When Ti4PdPt3Ge4 (space group P-43m) is calculated with rev-vdW-DF2, the energy of formation is -0.78 eV/atom.

We ran LDA on B2PSb (space group I-42d) and found that its energy of formation is 0.01 eV/atom.

We ran r²SCAN on VNb3Ta2C6 (space group P3m1) and found that its energy of formation is -0.67 eV/atom.

We ran RPA@r²SCAN on PtTa3Hf2 (space group R-3m) and found that its energy of formation is -0.32 eV/atom.

When TaHf3CN3 (space group Pmmm) is calculated with LDA, the energy of formation is -1.91 eV/atom.

We ran r²SCAN on SnSrSc2O6 (space group R3) and found that its energy of formation is -3.09 eV/atom.

When IrCdRbIBr3Cl2 (space group P1) is calculated with PET-MAD-S 1.6 (machine-learned potential), the energy of formation is -1.12 eV/atom.

We ran AM05 on Ni2Nb (space group Cmcm) (remark: doubtful: it includes the strain energy of another functional's geometry) and found that its energy of formation is -0.26 eV/atom.

When MoRu4Al3 (space group P4/mmm) is calculated with r²SCAN+rVV10, the energy of formation is -0.62 eV/atom.

We ran r²SCAN+rVV10 on PbSnSi2Se6 (space group P312) and found that its energy of formation is -0.49 eV/atom.

We ran GGA-PBEsol on Ba2ZrSnO6 (space group Fm-3m) and found that its energy of formation is -2.87 eV/atom.

We ran AM05 on Ti4InGeN2 (space group P-6m2) (remark: doubtful: it includes the strain energy of another functional's geometry) and found that its energy of formation is -1.34 eV/atom.